Computed values

formula  symmetry  functional  remark  enthalpy of formation [eV atom⁻¹]
Mg₈In₆AlCd  I4/mmm  r2SCAN  -  -0.10
ScRu4Sn6  I-42m  BEEF-vdW  doubtful: it includes the strain energy of another functional's geometry  -0.19